First-principles data

DD-r2SCAN predicts that a H_i-Ti_Ga pair in beta-Ga2O3 (on Ga bonded to 6 O at 2.00 Å on average, magnetization 0 μB per cell at charge +2 and 1 μB per cell at charge +1, not the lowest-energy form at charge +1) (remark: the pair isn't bound at some charges; the host also self-traps holes; such barriers missed their lab check, and real ones can be far lower) has a classical h⁺ capture barrier (CCD curve crossing, q_initial = +1) of 1.64 eV and a ΔEb for h⁺ capture (Marcus), initial charge state +1 of 1.38 eV.
HISS predicts that Na on Al's site in α-Al2O3 (R-3c) (net spin 1 μB at charge -1 and 0 μB at charge -2) (remark: the carrier changes its orbital on the way; from an extrapolated curve; such barriers missed their lab check, and real ones can be far lower) has a classical h⁺ capture barrier (CCD curve crossing, q_initial = -2) of 0.04 eV.
DD-r2SCAN gives the point defect Co_Ti in anatase (TiO2) (overall spin moment 2 μB when the defect charge is +1, 1 μB when it is 0) (remark: the same atoms are lower as another defect; a lower electronic state was found; the carrier changes its orbital on the way; the host also self-traps holes; from an extrapolated curve; such barriers missed their lab check, and real ones can be far lower) a classical h⁺ capture barrier (CCD curve crossing, q_initial = 0) of 0.01 eV.
DD-r2SCAN predicts that a V_O-Mg_Hf pair in baddeleyite-type HfO2 (O site in a shell of 3 Hf, mean radius 2.08 Å, charge states +1 and 0 with net moments of 1 μB and 0 μB respectively) (remark: one charge is never the lowest (negative U); such barriers missed their lab check, and real ones can be far lower) has a ΔEb for electron capture, q = +1 (classical, from potential energy curves along the configuration coordinate) of 2.47 eV.
r2SCAN gives S on O's site next to Zr on Si's site in alpha-quartz SiO2 (P3221) (net spin 0 μB at charge +2 and 1 μB at charge +1, in a metastable form at charge +2) (remark: it has rearranged away from the named sites; one vibration describes it poorly; from an extrapolated curve; such barriers missed their lab check, and real ones can be far lower) a ΔEb for electron capture, q = +2 (classical, from potential energy curves along the configuration coordinate) of 1.81 eV.
HSE06 gives a H_i-V_O pair in HfZrO4 (Pc) (O site, 1 Hf + 2 Zr neighbours at a mean 2.11 Å, net moment 0 μB at charge -1 and 1 μB at charge -2, metastable form at charge -1) (remark: such barriers missed their lab check, and real ones can be far lower) a ΔEb for electron capture, q = -1 (classical, from potential energy curves along the configuration coordinate) of 0.03 eV and a Marcus activation energy for electron capture by the defect in charge state -1 of 0.03 eV.
HISS predicts that Au on Zn's site in zinc-blende ZnS (F-43m) (net spin 1 μB at charge 0 and 0 μB at charge -1) (remark: from an extrapolated curve; such barriers missed their lab check, and real ones can be far lower) has a classical h⁺ capture barrier (CCD curve crossing, q_initial = -1) of 0.76 eV.
DD-r2SCAN gives a V_As-Ga_As pair in zincblende GaAs (F-43m) (spin-polarized, total moment 1 μB at charge state 0 and 0 μB at charge state -1, not the lowest-energy structure but a metastable one at charge state -1) (remark: such barriers missed their lab check, and real ones can be far lower) a ΔEb for electron capture, q = 0 (classical, from potential energy curves along the configuration coordinate) of 0.42 eV, a Marcus activation energy for electron capture by the defect in charge state 0 of 0.41 eV and a ΔEb for h⁺ capture (Marcus), initial charge state -1 of 0.17 eV.
r2SCAN predicts that the point defect N_O in m-ZrO2 (on O bonded to 3 Zr at 2.09 Å on average, magnetization 0 μB per cell at charge +3 and 1 μB per cell at charge +2, not the lowest-energy form at charge +3) (remark: one charge is never the lowest (negative U); a lower electronic state was found; such barriers missed their lab check, and real ones can be far lower) has a ΔEb for electron capture, q = +3 (classical, from potential energy curves along the configuration coordinate) of 1.73 eV and a Marcus activation energy for electron capture by the defect in charge state +3 of 2.42 eV.
HSE06 gives a Sc_Si-O_C pair in 4H-SiC (P63mc) (C_h–Si_k site pair, total magnetization 0 μ_B (q = +1) and 1 μ_B (q = 0)) (remark: the carrier changes its orbital on the way; from an extrapolated curve; such barriers missed their lab check, and real ones can be far lower) a ΔEb for electron capture, q = +1 (classical, from potential energy curves along the configuration coordinate) of 0.03 eV, a Marcus activation energy for electron capture by the defect in charge state +1 of 0.03 eV and a ΔEb for h⁺ capture (Marcus), initial charge state 0 of 0.58 eV.
DD-r2SCAN gives the point defect Bi_B in cubic BAs (overall spin moment 1 μB when the defect charge is +1, 0 μB when it is 0) (remark: such barriers missed their lab check, and real ones can be far lower) a classical h⁺ capture barrier (CCD curve crossing, q_initial = 0) of 1.45 eV.
r2SCAN gives the point defect As_Al in wurtzite AlN (P63mc) (overall spin moment 1 μB when the defect charge is -3, 0 μB when it is -4) (remark: one charge is never the lowest (negative U); an unsure charge correction; one charge would lose its carrier to a band; such barriers missed their lab check, and real ones can be far lower) a ΔEb for electron capture, q = -3 (classical, from potential energy curves along the configuration coordinate) of 0.27 eV and a Marcus activation energy for electron capture by the defect in charge state -3 of 0.27 eV.
DD-r2SCAN gives an O_i-O_i pair in β-Si3N4 (overall spin moment 1 μB when the defect charge is -1, 0 μB when it is -2) (remark: such barriers missed their lab check, and real ones can be far lower) a ΔEb for electron capture, q = -1 (classical, from potential energy curves along the configuration coordinate) of 1.63 eV, a Marcus activation energy for electron capture by the defect in charge state -1 of 0.72 eV and a ΔEb for h⁺ capture (Marcus), initial charge state -2 of 0.36 eV.
DD-r2SCAN gives a Ga_Si-Al_Si pair in diamond cubic Si (Fd-3m) (overall spin moment 1 μB when the defect charge is -1, 0 μB when it is -2) (remark: the pair isn't bound at some charges; from an extrapolated curve; such barriers missed their lab check, and real ones can be far lower) a classical h⁺ capture barrier (CCD curve crossing, q_initial = -2) of 1.69 eV.
r2SCAN predicts that the point defect Sb_La in A-type La2O3 (overall spin moment 0 μB when the defect charge is 0, 1 μB when it is -1) (remark: one charge is never the lowest (negative U); the host also self-traps holes; such barriers missed their lab check, and real ones can be far lower) has a classical h⁺ capture barrier (CCD curve crossing, q_initial = -1) of 0.99 eV.